Q: What does HSE06 (partly with r2SCAN force constants) + T-matrix and Boltzmann transport give for a Ru atom occupying a Si lattice site in 4H-silicon carbide in P6_3mc (4H polytype, hexagonal (h) Si site, charge +1, 1 unpaired electron, no free-carrier scattering, 1e20 defects/cm³) (remark: the same calculation in r2SCAN missed its lab check on dopants that give free carriers; the defect's scattering is probably a little low; leaves out scattering by the defect's spin or reorientation; rough, as its electronic state depends on the k-points; the force constants are rough)?
A: The avg. phonon-defect scattering rate (ΔIFC only, f = 2 THz) is 0.089 ns⁻¹, the avg. phonon-defect scattering rate (ΔIFC only, f = 3 THz) is 0.46 ns⁻¹, the avg. phonon-defect scattering rate (ΔIFC only, f = 4 THz) is 1.5 ns⁻¹, the avg. phonon-defect scattering rate (ΔIFC only, f = 6 THz) is 18 ns⁻¹, the avg. phonon-defect scattering rate (ΔIFC only, f = 8 THz) is 100 ns⁻¹ and the avg. phonon-defect scattering rate (ΔIFC only, f = 12 THz) is 61 ns⁻¹.

Q: What does r2SCAN give for interstitial O in cubic Y2O3 in Ia-3 (net spin 0 μB at charge 0 and 1 μB at charge -1, in a metastable form at charge 0) (remark: one charge is never the lowest (negative U); one vibration describes it poorly; from an extrapolated curve; such values missed their lab check)?
A: The Huang–Rhys factor S for relaxation in charge state 0 from the geometry of charge state -1 is 43 and the Huang–Rhys factor S for relaxation in charge state -1 from the geometry of charge state 0 is 120.

Task: estimate the rev-vdW-DF2 result for BF3 on clean Ti(0001) (coverage 0.84 per nm², reacted: split into BF2 (on Ti) and F (on Ti), 1 B-F bond opened) (remark: the same calculation in r2SCAN+rVV10 missed its lab check; the program warned about an electronic state; other products may be lower).
Answer: reactive adsorption energy from the gas (negative if exothermic) -2.48 eV

Task: estimate the r2SCAN-D4/SMD//B3LYP-D4 result for the aqueous cleavage of the Cd-S bond of Cd(OH)(H2O)2-SH (a cluster model of CdS) by HF (3 further explicit waters, etchant at 1 mol/L, a path on which the metal first binds the new group) (remark: this method missed its lab check; the change with temperature is unreliable; the metal has fewer neighbors than in many solids, so may react far more easily than its film; the metal may hold too few waters; ωB97M-V's barriers on metals are below measured ones).
Answer: log10 of the Eyring rate constant per bond (s⁻¹) at 80 °C and 1 M etchant 3.8

Task: estimate the HSE06 on r2SCAN geometries result for an O vacancy holding one H (charge 0; as H on metal; the missing O was bonded to 1 In, 1 Ga and 1 Zn; nearest metals Ga at 1.9 Å, Zn at 1.9 Å, In at 2.5 Å, Ga at 2.6 Å and In at 2.9 Å) in glassy InGaZnO4 (remark: not checked against measurements; a learned potential made the glass; it may ionize in a larger cell; this form is never the stable one in HSE06).
Answer: rms EPR linewidth ΔB_rms (whole pattern, In, Ga and H hyperfine structure) 84.4 mT, root-mean-square width of the entire electron spin resonance spectrum arising from indium, gallium and hydrogen hyperfine interactions (neglecting the nucleus that broadens it most) 18.1 mT and participation ratio (PR) of the spin density as a fraction of a roughly 170-atom cell 0.034

Q: What does r2SCAN give for C diffusion along the Σ7 (321)[-111] symmetric tilt grain boundary in bcc Mo (remark: this method missed its lab check)?
A: The energy of substitutional C relative to the lowest-energy C configuration there is 1.40 eV and the energy penalty for interstitial occupancy by C relative to its most stable state there is 0.00 eV.

Q: What does rev-vdW-DF2 give for Hf substituted for one Si atom in the top plane of the Si-terminated hexagonal MoSi2(10-11) surface?
A: The h_Hf above the clean-surface top atomic plane is 0.16 Å, the Hf displacement from the ideal lattice site is 0.23 Å, the nearest-neighbor Hf–Si distance is 2.72 Å, the nearest-neighbor Hf–Mo distance is 2.72 Å, the Bader charge of the hafnium atom is 1.11 e and the Δr_max (host atoms) is 0.23 Å.

Task: estimate the r2SCAN result for Al substituting for Mo at the coincidence interface of tetragonal MoSi2(110) with O-terminated α-quartz SiO2(0001) (substituting on the most compressed Mo site, one solute atom per 1.59 nm², matched at 9:7 surface cells, rotated by 19°, SiO2 strained by 4.4% and 4%) (remark: not checked against measurements; an idealized interface, with no sites tried inside the SiO2; the partner has distorted).
Answer: E_seg relative to a substitutional site in bulk MoSi2 (negative if bound) -1.20 eV

Task: estimate the HSE06 result for a Cl atom occupying an O lattice site complexed with a Si atom occupying a Zr lattice site in monoclinic zirconium dioxide in P2_1/c (charge 0, spin 1/2, on the O site with 3 Zr at a mean 2.09 Å, about C1 symmetry, nucleus: Zr with 7 O at 2.07 to 2.27 Å, 3.18 Å from the atom with the most spin) (remark: this charge is never the stable one).
Answer: Voronoi spin population of the atom 0.180 electrons, s-projected spin magnetization within the atom's PAW sphere 0.013 electrons, PAW-sphere p spin population of the atom 0.001 electrons, atomic d spin population ρd (PAW sphere) 0.125 electrons and atomic f spin population ρf (PAW sphere) 0.001 electrons

Task: estimate the r2SCAN+rVV10 result for the reaction SiH3* → SiH2* + H* (decomposition of an adsorbed fragment; the group's H moves to a surface P atom that is three or more bonds from its site, and its Si atom bonds to a surface In atom that is two bonds from its site) at two bonded surface atoms (In-SiH3 and P-H) on otherwise clean InP(110) surface (1.47 nm² cell) (remark: this method missed its lab check on barriers).
Answer: Ea 1.42 eV and activation energy for the back reaction 0.80 eV

Q: What does HSE06 give for Sc on Hf's site next to a vacancy of O in HfZrO4 in Pc (polar orthorhombic phase, Hf and Zr in alternate (001) planes, charge 0, spin 1/2, on the O site with 2 Hf and 1 Zr at a mean 2.11 Å, about C1 symmetry, nucleus: Sc with 6 O at 2.11 to 2.29 Å, part of the defect, 3.91 Å from the atom with the most spin) (remark: transition-metal guests' couplings missed their lab check)?
A: The a_iso(⁴⁵Sc) is 91.1 MHz and the anisotropic hyperfine constant b of ⁴⁵Sc (A∥ = a + 2b) is 12.4 MHz.

Q: What does r2SCAN give for an In atom (neighbours O at 2.09, 2.10, 2.18, 2.21, 2.26 and 2.51 Å; nearest metal Zn at 2.96 Å; 6.87 Å from the defect) at an O vacancy holding one H (charge 0; as H on metal; the missing O was bonded to 3 In and 1 Ga; nearest metals Ga at 1.8 Å, In at 2.3 Å, In at 2.5 Å, In at 2.8 Å and In at 3.5 Å) in amorphous mixed oxide of indium, gallium and zinc in the atomic proportions 10:1:1 (remark: a learned potential made the glass; it may ionize in a larger cell; this form is never the stable one in HSE06)?
A: The s-projected atomic spin population (PAW sphere) is 0.005 electrons, the atomic p spin population (PAW sphere) is 0.004 electrons and the spin-up minus spin-down d occupation in the atom's PAW sphere is 0.001 electrons.